Crystal; System; Method; Remark; E_seg relative to a substitutional site in bulk NiSi (negative if bound) [eV]
Co substituting for Si at the (101) twin boundary in MnP-type NiSi; substituting for Si 3.2 Å from the boundary plane, one solute atom per 1.01 nm²; r²SCAN; not checked against measurements; -0.06